Calculated properties

r2SCAN predicts that P on Si's site next to interstitial H in HfSiO4 in I41/amd (charge -2) has a Bader effective charge of an individual O atom at a distance of 1.4 Å from the defect center of -1.46 e, a Bader effective charge of an individual Si atom at a distance of 1.9 Å from the defect center of 3.10 e, an avg. Bader charge (2 O sites, 2.0 Å from defect center) of -1.46 e, a Bader effective charge of an individual O atom at a distance of 2.3 Å from the defect center of -1.40 e, a Bader effective charge of an individual O atom at a distance of 2.5 Å from the defect center of -1.41 e and a Bader effective charge of an individual O atom at a distance of 2.7 Å from the defect center of -1.42 e.